Simulation summary

Crystal	Symmetry	System	Functional	Remark	Result
aqueous equilibrium [Cd(C₃H₃O₄)(H₂O)₅]⁺ + H₂O ⇌ [Cd(C₃H₂O₄)(H₂O)₆] + H⁺	-	ligand, in any protonation state: malonate	ωB97M-V/SMD//B3LYP-D4 with no outer waters and a literature proton hydration energy	this method missed its lab check; the method's mean absolute error on like measurements is 4.1 log units	acid dissociation constant (pKa) at 25 °C 5.8; standard molar Gibbs energy of reaction at 25 °C 33.3 kJ mol⁻¹
Ca in place of Zn at the 180° domain wall on (21-30) in wurtzite ZnO	-	an IDB* with a kink every 2½ cells, whose step moves those kinks, charge 0, one defect per 89 Å² of wall	LDA on r2SCAN+rVV10 geometries	not checked against measurements	E_b (wall step through the defect, easier direction) 0.390 eV; E_b (wall step through the defect, harder direction) 0.394 eV; overall migration barrier of the domain wall past the defect in the easier direction 0.639 eV; overall energy barrier for the domain wall to pass the defect, harder direction 0.693 eV; clean-wall barrier for an equal wall area 0.524 eV
amorphous Ga-Zn oxide (Ga:Zn = 5:1)	-	O atom (bonded to 3 Ga and 1 Zn at 1.88 to 2.39 Å), defect-free, quenched sample 5	r2SCAN with semicore states	such values missed their lab check; a learned potential made the glass	¹⁷O quadrupolar coupling constant C_Q 3.04 MHz
a-InGaZnO₄ at a low density of 4.75 g/cm³	-	O atom (neighbours Ga at 1.83 Å (which has 4 O), Zn at 1.98 Å (4 O), In at 2.09 Å (5 O)), melt-quench model no. 7, without defects, 1 eV smearing, energy calibration from the experimental ZnO peak position	r2SCAN with half a core hole	such values missed their lab check; a learned potential made the glass	O K-edge onset energy (σ = 0.25 Mb) 531.47 eV; normalized first moment of the O K-edge XAS spectrum over 528–548 eV 538.85 eV; energy position of peak 1 of 4 in the O K-edge X-ray absorption near-edge structure 533.5 eV; photon energy of O K-edge absorption peak 2 of 4 536.2 eV; O K-edge absorption peak energy (3rd of 4 peaks) 538.9 eV; 4th peak energy in O K-XANES (of 4 peaks) 546.1 eV
gaseous Cr(CO)5(CNMe)	-	name: pentacarbonyl(methyl isocyanide)chromium	ωB97M-V//ωB97X-D3(BJ)	-	C(2p) character of the attached electron's orbital after anion fragmentation 40 %; Cr(3d) character of the attached electron's orbital after anion fragmentation 30 %; O(2p) character of the attached electron's orbital after anion fragmentation 19 %; contribution from outside the free atoms' occupied shells to the added electron's orbital in the fragmented anion 6 %; ⟨r²⟩^(1/2) of the extra electron's orbital in the dissociated anion 2.0 Å
Ni₂Al₃	No. 164	Mg at the Al position, energetically preferred site among the inequivalent ones	optB86b-vdW on r2SCAN geometries	not checked against measurements	solution energy of Mg relative to bulk Mg and bulk Al 1.01 eV
2H-phase WSe₂ (P63/mmc) with 4.17% Ti-for-W substitution (dopant concentration 6.7×10²⁰ cm⁻³)	-	layered bulk crystal, periodic neutral dopants, pristine r2SCAN+rVV10 cell, no SOC	TASK on r2SCAN+rVV10 geometries	not checked against measurements; its carriers are neither clearly free nor bound; the valence band edge is ill-defined	calculated mean energy of the in-gap dopant band (minority spin, VBM = 0) 0.17 eV; calculated bottom of the in-gap minority-spin impurity band, measured from the valence band maximum 0.12 eV; calculated top of the minority-spin in-gap impurity band relative to the VBM 0.27 eV; fractional occupancy of the in-gap impurity band in the minority-spin channel 0.0 %; in-gap IB weight on Ti (minority spin, ↓) 15 %; contribution from the neighbours of Ti to the impurity band in the band gap (minority spin) 11 %
chlorinated rutile TiO2(110), with 2.6 terminal Cl and 2.6 bridging Cl per nm²	-	O atom (bonded to H and C, and to Ti of the surface; donating an H bond to Cl) of intact adsorbed EtOH, adsorbate coverage of 0.87 per nm²	HSE06 ΔSCF on r2SCAN+rVV10 geometries	its lab check passed, but had no case like this	E_B(O 1s) (adsorbate-free surface E_vac = 0, calibrated to one experimental line) 539.22 eV; E_B(O 1s) − E_B(substrate O 1s) 2.54 eV
reaction TiCp2* → Ti(Cp)* + (Cp)* on Si-terminated C49-TiSi2(021) (axes a < c < b)	-	-	harmonic transition-state theory on optB88-vdW//rev-vdW-DF2	the same calculation in rev-vdW-DF2 missed its lab check on barriers	base-10 logarithm of the per-site reverse rate constant in s⁻¹ at 300 °C and unit coverages 1.5
polar Pca2_1 ZrO₂(001) slab between two RhAl(110) electrodes held at the same potential	-	8-cation-layer monodomain film, abrupt interfaces, CsCl-type RhAl electrodes strained to match, cubic fluorite as the polarization reference	r2SCAN+rVV10	this method missed its lab check; includes any change in the interface's bonding	change in the interfacial barrier E_C − E_F on ferroelectric switching (P away from minus toward the electrode) -0.53 eV; screening length λ_eff -0.038 Å
h-BN	P63/mmc	B on N's site next to Mg on B's site, at the measured lattice, charge 0, spin 1/2, about C1 symmetry	r2SCAN on HSE06 geometries	-	total spin population on the B atoms 0.69 electrons; total spin population on the Mg atoms 0.07 electrons; total spin population on the N atoms 0.23 electrons
CHCCCC* dissociation into CHCCC* and C* on the Al/Ru-terminated RuAl(110) surface	-	-	rev-vdW-DF2	this method missed its lab check	activation barrier relative to the adsorbed reactant 1.04 eV
α-cristobalite SiO2(101) with 4.9 single silanols per nm²	-	loss peak (mostly the O-H stretch of weakly hydrogen-bonded OH bonded to Si; the lower in wavenumber of 2 such) in the infrared difference spectrum (after less before, reacting groups only, field normal to the surface, 20 cm-1 line width) of the step O-H* + Hf(MeCp)2Me(OMe) → O-Hf(MeCp)2(OMe)* + CH4, 1.6 nm² cell	r2SCAN+rVV10	not checked against measurements; the product may have lower forms	decrease in IR intensity per cell (single-line equivalent, matched by peak height) 18 km/mol
monoclinic Ga₂O₃	-	C–Ge defect pair (C_{O}–Ge_{Ga}), charge 0, spin 1/2, on the Ga site with 4 O at a mean 1.84 Å and the O site with 3 Ga at a mean 1.87 Å, about C1 symmetry, nucleus: Ge with 3 O at 1.79 to 1.81 Å and 1 C at 1.83 Å, part of the defect, 1.83 Å from the atom with the most spin	DD-PBE0 on HSE06 geometries	the isotropic part lacks core polarization	isotropic hyperfine coupling A_iso of the ⁷³Ge nucleus 29.9 MHz; b(⁷³Ge) (hyperfine tensor with A∥ = a + 2b) -1.36 MHz
Nb at the Σ11 (113)[1-10] symmetric tilt grain boundary in fcc Ir	-	substituting for Ir 1.3 Å from the boundary plane, one solute atom per 0.86 nm²	r2SCAN meta-GGA	this method missed its lab check	energy of the segregated solute minus that of the solute on a substitutional site in bulk Ir 0.02 eV
GaN (P63mc) with Sn on 2.78% of the N sites (1.2×10²¹ cm⁻³)	-	periodic array of neutral dopants, at the undoped r2SCAN lattice, no spin-orbit coupling	r2SCAN meta-GGA	not checked against measurements	calculated mean energy of the third-lowest minority-spin impurity band in the gap (above the valence band edge) 1.99 eV; calculated bottom of the third-lowest minority-spin impurity band in the gap (above the valence band edge) 1.85 eV; calculated top of the third-lowest minority-spin impurity band in the gap (above the valence band edge) 2.20 eV; filling of the third-lowest minority-spin impurity band in the gap 14 %; share on Sn of the third-lowest minority-spin impurity band in the gap 34 %; share on Sn's neighbors of the third-lowest minority-spin impurity band in the gap 24 %
aqueous F⁻-assisted H₂O₂ oxidation of the Si-Si bond of Si(SiH₃)₃-SiH₃, a cluster model for silicon	-	3 more explicit waters, c(etchant) = 1 mol/L, etchant preassembled, oxidation in multiple steps	LC-ωPBE-D3(BJ)/SMD//B3LYP-D4	this method missed its lab check	Δ‡G at 25 °C (greatest increase from the reactants or any preceding local minimum) 126.0 kJ mol⁻¹; log10 of the Eyring rate constant per bond (s⁻¹) at 25 °C and 1 M preassociated etchant -9.3
SiCl2SiCl3(a) → SiCl3(a) + SiCl2(a), Ti5Si3(0001), Si/Ti termination	-	-	RPBE//rev-vdW-DF2	the program warned about an electronic state	activation barrier relative to the adsorbed reactant 0.54 eV
bare θ-TaN(0001), ending in Ta	-	Mo atom (in Cl2Mo; bonded to 2 Cl, and to 3 Ta of the surface) of reacted MoCl5 (split into Cl2Mo (on Ta) and 3 × Cl (on Ta)), adsorbate coverage of 1.12 per nm²	r2SCAN ΔSCF on r2SCAN+rVV10 geometries	not checked against measurements; the surface is metastable, as it has a lower form; other products may be lower; less sure for a transition metal in a compound	Mo 3d5/2 core-level shift vs. Mo bonded to 6 C in gaseous molybdenum hexacarbonyl (adsorbate-free surface work function added) -2.44 eV; initial-state part of the Mo 3d5/2 shift (relative to Mo bonded to 6 C in gaseous hexacarbonylmolybdenum, after adding the adsorbate-free surface's work function) 0.52 eV; final-state (screening) part of the Mo 3d5/2 shift (relative to Mo bonded to 6 C in gaseous hexacarbonylmolybdenum, after adding the adsorbate-free surface's work function) -2.96 eV
an extra Sb atom in amorphous Ti38B25N37	-	relaxed from the largest voids, mean over sites	r2SCAN meta-GGA	a learned potential made the glass	electrons lost by Sb at the lowest-barrier hop's transition state (Bader analysis) 0.11 e; V_B(Sb) at the TS of the lowest-E_a hop 23.6 Å³; on-site magnetic moment of antimony at the saddle point of the lowest-activation-energy hop 0 Bohr magnetons; d_NN(Sb) at the saddle point of the lowest-barrier hop 2.26 Å
amorphous mixed oxide of indium, gallium and zinc in the atomic proportions 1:4:1	-	48 Ga atoms, defect-free, melt-quenched sample 3	LAK on r2SCAN geometries	such values missed their lab check; a learned potential made the glass	⁷¹Ga C_Q magnitude averaged over all sites 15.9 MHz; mean gallium-71 quadrupolar coupling magnitude C_Q for the 31 atoms with 4 oxygen nearest neighbours 16.7 MHz; mean gallium-71 quadrupolar coupling magnitude C_Q for the 16 atoms with 5 oxygen nearest neighbours 14.6 MHz
Al(111) (clean surface)	-	ordered monolayer of the carboxylic acid C8H8O2 (R-COOH → RCOO* + ½ H2, R = benzyl), molecules packed at 4.15 per nm², 2 to a cell	BEEF-vdW on rev-vdW-DF2 geometries	not checked against measurements; a thicker slab binds a little more weakly	energy change per molecule on reaction of the gas with the uncoated surface (negative if energy is released) -1.76 eV
α-phase Al₂O₃(0001) surface after hydroxylation, with an areal density of bridging OH of 15.3 nm⁻²	-	reaction O-H* + O-SiH2(NHtBu)* → (O)2SiH2* + tBuNH2 (later ligand exchange; following O-H* + SiH2(NHtBu)2 → O-SiH2(NHtBu)* + tBuNH2; the grafted Si is bonded to one O of the surface), cell cross-section 1.37 nm² parallel to the surface	ωB97M-V//r2SCAN+rVV10	not checked against measurements	reaction energy including product desorption, at the best site found 0.46 eV
interstitial H near the interface of SiO2 on relaxed Si0.75Ge0.25(001)	-	0.2 Å into the Si0.75Ge0.25 from interface 1, bonded to 2 Si at charge +1, bonded to 1 Si at charge -1, Fermi level at the VBM of Si0.75Ge0.25, against H2 molecules	HSE06 hybrid DFT	one site in one model; not checked against measurements	formation energy (q = +1) 0.55 eV; formation energy (q = 0) 1.45 eV
monoclinic HfO₂	No. 14	Pb at the Hf position, charge +1, spin 1/2, about C1 symmetry, nucleus: O with 2 Hf at 2.14 to 2.17 Å and 1 Pb at 2.35 Å, with the most spin	DD-PBE0 on HSE06 geometries	-	isotropic ¹⁷O hyperfine constant A_iso -40.6 MHz; axial component of the ¹⁷O hyperfine tensor, (A∥ − A_iso)/2 -115 MHz; nuclear quadrupole coupling constant of ¹⁷O -13.2 MHz; integrated spin magnetization in the atom's Voronoi volume 0.776 electrons
a single Hf adatom on bare AlN(10-10)	-	-	transition-state theory on rev-vdW-DF2 with r2SCAN+rVV10's prefactor	the same calculation in r2SCAN+rVV10 missed its lab check on barriers; the adatom is metastable, as it's lower once it enters or rearranges the surface	single-path hopping rate in the most favourable direction at 25 °C 3.3e-06 s⁻¹; single-path hopping rate in the most favourable direction at 100 °C 0.016 s⁻¹; single-path hopping rate in the most favourable direction at 250 °C 250 s⁻¹; single-path hopping rate in the most favourable direction at 400 °C 53000 s⁻¹
ZrO₂(001) (monoclinic, clean surface)	-	ordered monolayer of the sulfonic acid C12H26O3S (R-SO3H → RSO3* + H*, R = dodecyl, H* on a surface anion), molecules packed at 3.73 per nm², 1 to a cell	rev-vdW-DF2	this kind of calculation missed its lab check	monolayer thickness d between the uppermost atoms of the uncoated substrate and of the molecules, neglecting H 12.1 Å
clean MgO(100) surface	-	one impact of a neutral 50 eV Ar atom, incident along the normal, aimed at a point 0.1 Å from the middle of the widest gap between the top atoms, on a line that passes 1.40 Å from O at the top and 1.45 Å from Mg at the top, slab at 0 K, depths below the host's highest atom, negative above it	r2SCAN molecular dynamics	the total energy wasn't well conserved; one trajectory, not a mean	projectile kinetic energy E_k at time 0.8 fs 50.05 eV; projectile kinetic energy E_k at time 5 fs 50.05 eV; projectile kinetic energy E_k at time 9.2 fs 49.80 eV; projectile kinetic energy E_k at time 13.4 fs 48.02 eV; projectile kinetic energy E_k at time 17.8 fs 40.15 eV; projectile kinetic energy E_k at time 21.8 fs 26.45 eV
diffusion of the pair of substitutional Si and a vacancy on Ni sites along the Σ9 (221)[1-10] symmetric tilt grain boundary in CsCl-type NiAl	-	-	r2SCAN meta-GGA	not checked against measurements; the defect's lowest form includes an antisite, and might come apart	ΔE_seg (reference: same defect in bulk NiAl, negative = segregation favored) -1.78 eV
monoclinic (P21/c) ZrO2 with Si on 3.12% of the cation sites and Sn on 3.12% of the cation sites	-	stress-free, one quasi-random Zr30SiSnO64 cell	HSE06 hybrid DFT	not checked against measurements	smallest of the three pseudocubic lattice parameters 5.156 Å; length of the middle pseudocubic axis 5.163 Å; longest pseudocubic lattice constant 5.354 Å
cubic Y2O3	Ia-3	Al on Y's site next to a vacancy of O, charge +1, spin 1/2, on the Y site with 6 O at a mean 2.28 Å, about C1 symmetry, nucleus: Y with 5 O at 2.20 to 2.34 Å, 4.1 Å from the atom with the most spin	HSE06 hybrid DFT	hardly checked against measurements for such a metal; the orbital term is left out, and may be large; the isotropic part lacks core polarization	⁸⁹Y Fermi contact coupling a_iso -72.7 MHz; ⁸⁹Y dipolar hyperfine coupling constant T (A∥ = A_iso + 2T) -4.99 MHz
c-Si	-	Au–Mn defect pair (Au_{Si}–Mnᵢ), charge +1, spin 3/2, about C3v symmetry, nucleus: Si with 4 Si at 2.35 to 2.37 Å, 6.08 Å from the atom with the most spin, mean of 6 alike	DD-PBE0 on HSE06 geometries	may be spin-contaminated; sensitive to the k-mesh	integrated spin magnetization in the atom's Voronoi volume -0.024 electrons